Computed values

Within r2SCAN, tetragonal K2Li2TiS4 in No. 132 is found to have a basal-plane hole effective mass of 1.5 m_e and a c-axis hole effective mass of 1.0 m_e.
monoclinic Sc4Ni2GaGe4 in No. 12 was studied in r2SCAN, where its PDOS(E_F) of scandium 3d orbitals per eV per atom of Sc equals 0.45, its PDOS(E_F) of nickel 3d orbitals per eV per atom of Ni equals 0.48, its PDOS(E_F) of gallium 4s orbitals per eV per atom of Ga equals 0.016, its PDOS(E_F) of gallium 4p orbitals per eV per atom of Ga equals 0.13, its PDOS(E_F) of germanium 4s orbitals per eV per atom of Ge equals 0.007 and its PDOS(E_F) of germanium 4p orbitals per eV per atom of Ge equals 0.19.